Ir$_{2}$In$_{5}$ (C2/c, monoclinic), (001) slab, slab thickness = 7.6 Å by r²SCAN → average DOS within approximately ±0.2 eV of the Fermi level 0.425 states/eV per atom
TaVPt4Ni2 (C222) by r²SCAN → average DOS within approximately ±0.4 eV of the Fermi level 0.674 states/eV per atom, spin polarization near the Fermi level 30.94 %, highest spin moment of any atom 1.227 Bohr magnetons, enthalpy of mixing ΔH$_{mix}$ from the I-4m2 end members TaPt$_{2}$Ni and VPt$_{2}$Ni -1.203 meV per atom
CaCu3S3 (R-3), Sr substituting for Ca, 1 in 8 by r²SCAN+SOC → average DOS within approximately ±0.4 eV of the Fermi level 0.630 states/eV per atom
MgRhZn (I4/mmm, tetragonal), (001) slab, slab thickness = 6.8 Å by HSE06 (remark: doubtful: it includes the strain energy of another functional's geometry) → surface energy 0.73 J m⁻²
NbCoTe$_{2}$ (P3m1, trigonal), 2D slab, 2 layers thick by rVV10 (remark: doubtful) → workfunction 4.86 eV
EuOF (R-3m, rhombohedral), (0001) slab, slab thickness = 6.4 Å by PBEsol+SOC → workfunction 5.42 eV
In2Te3 (Cm), Bi substituting for Te (3-fold site), 1 in 21 by PBEsol → a-axis lattice constant 7.521 Å, unit-cell parameter b 13.10 Å, cell length c 4.330 Å, doped-site bond distance d$_{avg}$, averaged over the 3 nearest neighbours 2.897 Å, change in average atomic volume -0.312 %
Sc$_{2}$C (P-3m1, trigonal), $\mathrm{Pb_{Sc}}$ defect, sublattice concentration 1/18 by r²SCAN+SOC → average DOS within approximately ±0.4 eV of the Fermi level 0.673 states/eV per atom
HfPdCu (P4/nmm, tetragonal), $\mathrm{Ag_{Pd}}$ defect, sublattice concentration 1/8 by GAM → average DOS within approximately ±0.4 eV of the Fermi level 0.432 states/eV per atom
A15 Nb$_{3}$Si (Pm-3n, cubic), $\mathrm{Ga_{Si}}$ defect, sublattice concentration 1/8 by r²SCAN → average DOS within approximately ±0.4 eV of the Fermi level 1.026 states/eV per atom
Cd$_{3}$Zn$_{3}$S$_{4}$Te$_{2}$ (P3m1, trigonal), $\mathrm{Vac_{Te}}^{0}$ defect (site 2 of 2), 36 atoms per supercell by PBEsol → calculated widest gap in the density of states around E$_{F}$ 0.473 eV, calculated gap between the highest occupied and lowest unoccupied levels 0.473 eV
Ag6Cu (R-3m), neutral Cu interstitial, 28-atom cell by SOGGA → average DOS within approximately ±0.4 eV of the Fermi level 0.266 states/eV per atom
diamond cubic Sn, (311) slab, 7.9 Å thick hydrogen-passivated film by SCAN+rVV10 → conduction band minimum below the vacuum level 4.02 eV
Nb$_{2}$PtPd$_{9}$ (P4/mmm, tetragonal), $\mathrm{Au_{Pd}}$ defect (site 3 of 4), sublattice concentration 1/18 by PBEsol → substitution energy 0.71 eV
Ba8Au2P (C2/m), (001) surface, 14.8 Å film by r²SCAN+D3(BJ)-ATM (remark: doubtful: it includes the strain energy of another functional's geometry) → surface energy 0.39 J m⁻²
CrAu2 (I4/mmm) by r²SCAN → average DOS within approximately ±0.4 eV of the Fermi level 0.488 states/eV per atom, highest spin moment of any atom 3.790 Bohr magnetons
Cu2HfSe3 (C2/m), (110) surface, 11.2 Å film by r²SCAN → ionization energy 5.47 eV
Al$_{2}$SSe$_{2}$ (Imm2, orthorhombic), $\mathrm{Vac_{Se}}^{0}$ defect, vs. pure elements, 45 atoms/cell by r²SCAN → defect formation energy 3.99 eV
HfTiSe3Te (Pm), neutral Se vacancy (site 2 of 3), 24-atom cell by r²SCAN+D3(BJ) → average outward relaxation of the first-neighbor shell around the defect 0.334 Å, maximum atomic displacement in the host lattice 0.374 Å
Pd$_{4}$Ni$_{2}$Pt$_{3}$ (Fmm2, orthorhombic) by PBEsol → magnetization M 0.37 μ_B/atom
ordered Mg$_{0.5}$Hg$_{0.5}$Se (C2/c, monoclinic) by PBEsol → m$_{e}$* 0.26 m0
Na$_{4}$Y$_{2}$ScInSe$_{8}$ (C2/m, monoclinic) by PBEsol → m$_{e}$* 0.16 m0
HfGaAl (P4/nmm, tetragonal) by r²SCAN → a-axis lattice constant 3.861 Å, cell length c 6.973 Å
Y$_{3}$PtIn$_{3}$Sn$_{2}$, (10-10)-oriented film, thickness: approx. 13 Å, indexing: ordered cell, substitution: Ge for outermost Sn by r²SCAN → average DOS within approximately ±0.2 eV of the Fermi level 0.337 states/eV per atom